First-principles data

crystal  space group  theory  result
Pd3Te4  Fd-3m, No. 227  PBEsol with spin–orbit coupling  temperature coefficient of resistivity at 300 K 0.35 % per K; 77 K resistivity 9.1 micro-ohm cm; 300 K resistivity of a 8 nm line along the most conductive of the three axes 60 micro-ohm cm; current-weighted MFP at 300 K 4.4 nm; Drude lifetime τD at T = 300 K 8.7 fs; electronic thermal conductivity κe at 300 K estimated using the Wiedemann-Franz law 16 W m-1 K-1
CaRu2Ge2  I4/mmm, No. 139  r²SCAN  percent expansion of the a axis for 1% volume expansion 0.28; % change in c per 1% change in cell volume 0.43
rhombohedral FeF3  R-3c, No. 167  r²SCAN+U  upper limit of the phonon spectrum 661 cm^-1; highest Γ-point LO phonon wavenumber 661 cm^-1; first moment of the normalized phonon density of states 294 cm^-1; Debye characteristic temperature from the first moment of the phonon spectrum 564 K; width of the widest forbidden frequency range between phonon bands 63 cm^-1; zero-point vibrational energy 54.7 meV atom⁻¹
Ca3N2  Ia-3, No. 206  r²SCAN  highest LO frequency of the IR-active modes 518 cm^-1